Calculated properties

At the B2GP-PLYP-D3(BJ)//ωB97X-D3(BJ) level, the gas-phase dissociative electron attachment e⁻ + Ta(GeH3)Cl4 → TaCl4 + GeH3⁻ (remark: not checked against measurements) shows a reaction threshold energy from thermochemistry at 0 K of 0.51 eV.